Ga2AlInN2As2 in Pm by PET-OMAD-S (machine-learned potential) → bulk elastic modulus 99 GPa
Cs2AlBr5 in P4/mmm by PBEsol → bulk elastic modulus 11 GPa